Computed values

| Compound | Space group | System | Functional | Remark | Result |
|---|---|---|---|---|---|
| NbWRuCu | Pmm2 | - | DFT-r2SCAN | - | density of electronic states g(E) within roughly 0.2 eV on either side of the Fermi level 0.756 states/eV per atom; mean Fermi speed 3.565 10⁵ m/s; direction-averaged Drude plasma frequency 4.761 eV; ρ × λ (directional average) 9.900 10⁻¹⁶ Ω m² |
| V₃S₂Se₄ | P3̄m1 | - | optB88-vdW | - | density of electronic states g(E) within roughly 0.2 eV on either side of the Fermi level 0.481 states/eV per atom; spin polarisation near the Fermi level 18.43 %; highest spin magnetic moment among all atomic sites 0.958 Bohr magnetons |
| Nb₂VRh intermetallic | P4/mmm | - | DFT-HSE06 | - | density of electronic states g(E) within roughly 0.2 eV on either side of the Fermi level 0.604 states/eV per atom; mean Fermi speed 3.709 10⁵ m/s; elastic stiffness coefficient c11 284.7 GPa; elastic stiffness coefficient c12 221.5 GPa; elastic stiffness coefficient c13 158.4 GPa; elastic stiffness coefficient c33 342.3 GPa |
| Mn₂Co₃Al intermetallic | Cmmm | - | DFT-HSE06 | - | density of electronic states g(E) within roughly 0.2 eV on either side of the Fermi level 0.446 states/eV per atom; spin polarisation near the Fermi level -39.32 %; highest spin magnetic moment among all atomic sites 3.929 Bohr magnetons |
| CrB-type MoB | - | (100) in-plane biaxial strain of +3.6%, no out-of-plane cell relaxation | DFT-PBEsol | - | density of electronic states g(E) within roughly 0.2 eV on either side of the Fermi level 0.497 states/eV per atom; mean Fermi speed 5.495 10⁵ m/s; elastic strain energy 58.31 meV per atom; average in-plane stress (tensile positive) 23.41 GPa |
| Hf2RhAu | P4/mmm | on the lattice of Hf2RhZn | DFT-r2SCAN | - | density of electronic states g(E) within roughly 0.2 eV on either side of the Fermi level 0.840 states/eV per atom; mean Fermi speed 5.123 10⁵ m/s |
| indium scandium gold silicide InScAu₂Si₂ | P6̄m2 | - | DFT (LDA) | - | density of electronic states g(E) within roughly 0.2 eV on either side of the Fermi level 0.388 states/eV per atom |
| Hf3SSe4Te | P3m1 | - | rVV10 | - | density of electronic states g(E) within roughly 0.2 eV on either side of the Fermi level 0.203 states/eV per atom; modulus of rigidity (Hill average) 21.65 GPa; modulus of elasticity (Hill average) 53.66 GPa; elastic stiffness coefficient c11 101.6 GPa; elastic stiffness coefficient c12 20.29 GPa; elastic stiffness coefficient c13 12.57 GPa |
| RhNiCuSn | F-43m | on the lattice of RhNiCuGa | DFT (LDA) | doubtful | density of electronic states g(E) within roughly 0.2 eV on either side of the Fermi level 0.534 states/eV per atom; highest spin magnetic moment among all atomic sites 0.000 Bohr magnetons |
| Nb₃Mo₂Co intermetallic | P4/mmm | - | PBEsol+SOC | - | density of electronic states g(E) within roughly 0.2 eV on either side of the Fermi level 0.962 states/eV per atom |
| zirconium germanide ZrGe₂ | Fddd | - | r2SCAN+rVV10 | - | density of electronic states g(E) within roughly 0.2 eV on either side of the Fermi level 0.308 states/eV per atom |
| CuRh₂Pt intermetallic | I4̄m2 | - | WC | - | density of electronic states g(E) within roughly 0.2 eV on either side of the Fermi level 0.967 states/eV per atom; mean Fermi speed 2.994 10⁵ m/s |
| Sc6Al2BO | Fm-3m | - | DFT-r2SCAN | - | density of electronic states g(E) within roughly 0.2 eV on either side of the Fermi level 0.333 states/eV per atom |
| scandium molybdenum silicide ScMo₂Si₂ | P4/mbm | - | DFT-HSE06 | - | density of electronic states g(E) within roughly 0.2 eV on either side of the Fermi level 0.525 states/eV per atom |
| Sc4In2C | I4/mmm | - | AM05 | - | density of electronic states g(E) within roughly 0.2 eV on either side of the Fermi level 0.713 states/eV per atom |
| hafnium titanium nitride Hf₃TiN | Pm3̄m | - | WC | - | density of electronic states g(E) within roughly 0.2 eV on either side of the Fermi level 0.984 states/eV per atom |
| gold zinc germanide AuZnGe | F4̄3m | - | vdW-DF3-opt1 | - | density of electronic states g(E) within roughly 0.2 eV on either side of the Fermi level 0.301 states/eV per atom; mean Fermi speed 10.25 10⁵ m/s |
| IrRu₂ intermetallic | I4/mmm | - | DFT (LDA) | - | density of electronic states g(E) within roughly 0.2 eV on either side of the Fermi level 0.955 states/eV per atom; mean Fermi speed 5.774 10⁵ m/s |
| Fe₇Ga intermetallic | I4/mmm | - | DFT-PBEsol | - | density of electronic states g(E) within roughly 0.2 eV on either side of the Fermi level 1.023 states/eV per atom; spin polarisation near the Fermi level 0.31 %; modulus of rigidity (Hill average) 83.58 GPa; modulus of elasticity (Hill average) 211.9 GPa; elastic stiffness coefficient c11 296.1 GPa; elastic stiffness coefficient c13 137.9 GPa |
| Te | Pm3̄m | - | DFT-PBEsol | - | density of electronic states g(E) within roughly 0.2 eV on either side of the Fermi level 0.574 states/eV per atom; mean Fermi speed 15.51 10⁵ m/s; relative energy E_rel (reference: P3121 structure) 20.01 meV per atom |
| BaPt₄Cd intermetallic | F4̄3m | - | DFT-HSE06 | - | density of electronic states g(E) within roughly 0.2 eV on either side of the Fermi level 0.472 states/eV per atom; modulus of rigidity (Hill average) 48.38 GPa; modulus of elasticity (Hill average) 129.8 GPa; elastic stiffness coefficient c11 190.3 GPa; elastic stiffness coefficient c12 109.3 GPa; elastic stiffness coefficient c44 54.48 GPa |
| PdAg₇ intermetallic | Fm3̄m | with the lattice vectors of PdZn₇ | optB86b-vdW | - | density of electronic states g(E) within roughly 0.2 eV on either side of the Fermi level 0.230 states/eV per atom |
| ScNbMn₂ intermetallic | P4/mmm | - | r2SCAN+rVV10 | - | density of electronic states g(E) within roughly 0.2 eV on either side of the Fermi level 1.174 states/eV per atom; mean Fermi speed 2.669 10⁵ m/s; spin polarisation near the Fermi level -38.65 %; highest spin magnetic moment among all atomic sites 3.317 Bohr magnetons |
| MgTiCuZn intermetallic | F4̄3m | - | DFT-PBEsol | - | density of electronic states g(E) within roughly 0.2 eV on either side of the Fermi level 0.515 states/eV per atom; mean Fermi speed 4.372 10⁵ m/s; modulus of rigidity (Hill average) 56.44 GPa; modulus of elasticity (Hill average) 143.2 GPa; elastic stiffness coefficient c11 141.1 GPa; elastic stiffness coefficient c12 84.25 GPa |
| NbNi2Cu | P4/mmm | - | PBEsol+SOC | - | density of electronic states g(E) within roughly 0.2 eV on either side of the Fermi level 1.069 states/eV per atom |
| CrNi₂ intermetallic | Cmcm | with the lattice vectors of WNi₂ | DFT-HSE06 | - | density of electronic states g(E) within roughly 0.2 eV on either side of the Fermi level 0.536 states/eV per atom |
| ruthenium germanide RuGe | P6/mmm | with the lattice vectors of FeGe | DFT-r2SCAN | - | density of electronic states g(E) within roughly 0.2 eV on either side of the Fermi level 0.641 states/eV per atom; spin polarisation near the Fermi level -30.73 %; highest spin magnetic moment among all atomic sites 0.877 Bohr magnetons |
| calcium bismuth antimonide Ca₂BiSb₂ | Immm | (100)-plane biaxial strain: +1.2% | SCAN | - | density of electronic states g(E) within roughly 0.2 eV on either side of the Fermi level 0.413 states/eV per atom |
| Ba₂Ni₂In intermetallic | R3̄m | - | DFT-r2SCAN | - | density of electronic states g(E) within roughly 0.2 eV on either side of the Fermi level 0.943 states/eV per atom; elastic stiffness coefficient c11 61.73 GPa; elastic stiffness coefficient c12 30.54 GPa; elastic stiffness coefficient c13 3.35 GPa; elastic stiffness coefficient c33 25.30 GPa; elastic stiffness coefficient c44 -4.34 GPa |
| zinc nickel antimonide ZnNiSb₂ | P3̄m1 | - | DFT-r2SCAN | - | density of electronic states g(E) within roughly 0.2 eV on either side of the Fermi level 0.382 states/eV per atom; mean Fermi speed 6.165 10⁵ m/s; direction-averaged Drude plasma frequency 4.913 eV; bare in-plane plasma frequency ωp,ab 5.138 eV; Drude ħω_p (c-axis component) 4.428 eV; ρ × λ (directional average) 15.41 10⁻¹⁶ Ω m² |
| Sc2N | P-3m1 | - | LAK | - | density of electronic states g(E) within roughly 0.2 eV on either side of the Fermi level 0.886 states/eV per atom; mean Fermi speed 2.488 10⁵ m/s |
| TiNi₃Cu₂ intermetallic | P4/mmm | - | DFT-r2SCAN | - | density of electronic states g(E) within roughly 0.2 eV on either side of the Fermi level 0.481 states/eV per atom; direction-averaged Drude plasma frequency 3.166 eV; bare in-plane plasma frequency ωp,ab 3.472 eV; Drude ħω_p (c-axis component) 2.441 eV; ρ × λ (directional average) 17.30 10⁻¹⁶ Ω m²; in-plane ρλ product 14.58 10⁻¹⁶ Ω m² |